* homogeneous gas reaction SiH₄ + O → SiH₃ + OH (abstraction by O): ωB97X-D3(BJ) r_O–H (new bond in product 2) 0.98 Å, Mayer's bond order for the new oxygen-hydrogen bond in the second-listed product 0.99, Hirshfeld (stockholder) charge on the second product's O atom -0.17 e
* gas-phase oxidative addition Ru(Me-amd)2(CO) + H2O → RuH(Me-amd)2(OH)(CO), Me-amd: N,N'-dimethylacetamidinate: ωB97X-D3(BJ) separation in the product of the oxygen and hydrogen atoms whose bond was cleaved 3.33 Å, Mayer bond order of the broken O-H bond in the product 0.00, length of the new ruthenium–oxygen bond in the reaction product 1.99 Å, BO_Mayer(Ru–O) of the new bond in the product 0.84, length of the new ruthenium–hydrogen bond in the reaction product 1.56 Å, BO_Mayer(Ru–H) of the new bond in the product 0.76
* transition state for gas-phase oxidative addition of H₂O to NiCl₂ to give NiH(OH)Cl₂, triplet path: ωB97X-D3(BJ) breaking oxygen–hydrogen bond distance 1.63 Å, order of the breaking oxygen-hydrogen bond from Mayer analysis 0.30, forming Ni–O bond length 1.77 Å, Ni–O Mayer bond order (forming bond) 0.82, forming Ni–H bond length 1.43 Å, Ni–H Mayer bond order (forming bond) 0.70